Simulation summary

Crystal & System & Theory & Remark & Result \\
\hline
a free-standing (100) film of 6 cation layers cut from polar orthorhombic (Pca21) HfO2 & polar axis c, 1×2 cell, bare, doped with 2 Lu for Hf and 1 O vacancy per 51 Å² cell, dopants in the outermost cation layer & LDA on r2SCAN+rVV10 geometries & not checked against measurements; the doped film is only metastable & E_sol(Lu), bixbyite Lu2O3 consumed, monoclinic HfO2 released 0.005 eV per Lu; Δ(E_vac,near − E_vac,far) on doping (faces near to and far from the dopants) -0.68 eV \\
7-cation-layer free-standing (0001) slab of hexagonal wurtzite AlN (P63mc) & 2×2 cell, 3 OH⁻ on the positive face and 3 H⁺ on the negative face, 1 Lu substituting Al per 33 Å² cell, dopants in the middle layers & r2SCAN+rVV10 & not checked against measurements & solution energy (taking up rock-salt LuN and giving off wurtzite AlN) 2.084 eV per Lu \\